First-principles data

We ran r2SCAN+rVV10 on the reaction GeH4(g) → GeH3* + H* (dissociative adsorption) at the two atoms of one dimer (bare Si and bare Si) on clean strained Si(001)-(2×1), ε$_∥$ = −3.0% (surface cell area 2.22 nm²) and found that its length of the newly formed Ge-Si bond in the product is 2.37 Å and its length of the newly formed H-Si bond in the product is 1.49 Å.